DFT results

HSE06 on r2SCAN geometries run on amorphous-phase InGaZnO₄, O atom (bonded to 1 In and 3 Ga; to 3 Ga without the defect; 3.47 Å from the defect) at an O vacancy (charge +2; the missing O was bonded to 1 Ga and 2 Zn; nearest metals Zn at 2.6 Å, Zn at 2.8 Å, Zn at 2.9 Å, Ga at 2.9 Å and Ga at 3.5 Å) (remark: such values missed their lab check; a learned potential made the glass) finished: quadrupole coupling C_Q of ¹⁷O = 2.34 MHz
r2SCAN run on amorphous In-Ga-Zn oxide (In:Ga:Zn = 1:1:2), O atom (bonded to 4 Zn; 3.44 Å from the defect) at interstitial H (charge -1; as H on metal; nearest metals Zn at 1.6 Å, Zn at 1.9 Å, Zn at 2.6 Å, Ga at 2.8 Å and Zn at 3.2 Å) (remark: such values missed their lab check; a learned potential made the glass; usually not the lowest form at this charge) finished: quadrupole coupling C_Q of ¹⁷O = -2.32 MHz, field-gradient asymmetry η = 0.27